Calculated properties

[DD-PBE0 on HSE06 geometries] GaAs, nearest-neighbor As_Ga–O_As pair, charge 0, spin 1/2, about C3v symmetry, nucleus: As with 4 Ga at 2.45 to 2.48 Å, 8.31 Å from the atom with the most spin, mean of 6 alike (remark: this charge is never the stable one; the cell is far too small for this state; the sign means little, as η is near 1): ⁷⁵As nuclear quadrupole coupling constant = 9.96 MHz
[r2SCAN on HSE06 geometries] rutile GeO2 in P4_2/mnm, nearest-neighbor As_Ge–As_Ge pair, charge +1, spin 1/2, about C2v symmetry, nucleus: As with 6 O at 1.88 to 2.01 Å, part of the defect and with the most spin (remark: this charge is never the stable one): ⁷⁵As nuclear quadrupole coupling constant = -26.9 MHz, spin density integrated over the atom's Voronoi cell = 0.267 electrons
[DFT-HSE06] GaN, nearest-neighbor As_N–Zn_Ga pair, charge 0, spin 1/2, about Cs symmetry, nucleus: As with 3 Ga at 2.28 to 2.29 Å and 1 Zn at 2.37 Å, part of the defect and with the most spin: ⁷⁵As nuclear quadrupole coupling constant = 221 MHz, quadrupole asymmetry parameter = 0.02, spin density integrated over the atom's Voronoi cell = 0.474 electrons, l = 0 projected spin population in the atom's PAW sphere = 0.009 electrons, local p-channel spin population (PAW-sphere projection) = 0.286 electrons